r2SCAN meta-GGA gives Ti6Mo2Zn (space group C2/m) a resistivity times mean free path along worst axis of 25.4 ×10⁻¹⁶ Ω m² and a spin polarisation of current of -1 %. r2SCAN meta-GGA gives La2Cu3GaGe4 (space group P-4m2) an interband ε2 (0.5 eV) of 56, an interband ε2 (0.75 eV) of 45, an interband ε2 (1 eV) of 37, an interband ε2 (1.25 eV) of 28, an interband ε2 (1.5 eV) of 24 and an interband ε2 (2 eV) of 24.